At the HSE06 level, tetragonal MgPd$_5$Te (space group P4/mmm) (remark: doubtful: it includes the strain energy of another functional's geometry) shows a formation energy of -0.65 eV per atom.
According to r²SCAN+rVV10, SrLa2S2F4 (space group I4/mmm) has a volume of 17.9 Å³ per atom.